First-principles data

formula	case	functional	result
first transition state in water of acid Si-N bond hydrolysis in SiF3-NHBH2, cluster model of SiBN, with H3O⁺	3 further explicit waters, etchant at 1 mol/L, associative path; at this point: Si-O forms	ωB97M-V/SMD//B3LYP-D4	Si-N Wiberg bond order (bond to the leaving group) 0.75; intrinsic atomic orbital charge on the central Si 2.04 e; intrinsic atomic orbital charge on the leaving N -0.98 e; Si-O Wiberg bond order (forming bond) 0.23
third transition state in the aqueous cleavage of the Si-N bond of Si(OSi(OH)3)(OH)2-NHSiH3 (a cluster model of nitride with silica on it) by OH⁻ with N(CH3)4⁺	3 further explicit waters, etchant at 1 mol/L, its parts already together, associative path; at this point: Si-N breaks	ωB97M-V/SMD//B3LYP-D4	Si-N Wiberg bond order (bond to the leaving group) 0.19; intrinsic atomic orbital charge on the central Si 1.89 e; intrinsic atomic orbital charge on the leaving N -0.97 e
the third transition state in the aqueous cleavage of the Si-N bond of Si(NH2)2(OH)-NHSiH3 (a cluster model of silicon nitride) by acid hydrolysis with H3O⁺	1 further explicit water, etchant at 1 mol/L, associative path; at this point: 2 H transfers	ωB97M-V/SMD//B3LYP-D4	Si-N Wiberg bond order (bond to the leaving group) 0.53; intrinsic atomic orbital charge on the central Si 1.82 e; intrinsic atomic orbital charge on the leaving N -1.00 e
TS3 for Si–N bond cleavage in SiF3-NHBH2 (SiBN cluster model) by aqueous HF2⁻	3 further explicit waters, etchant at 1 mol/L, associative path; at this point: Si-O forms and Si-N breaks	ωB97M-V/SMD//B3LYP-D4	Si-N Wiberg bond order (bond to the leaving group) 0.20; intrinsic atomic orbital charge on the central Si 2.13 e; intrinsic atomic orbital charge on the leaving N -0.82 e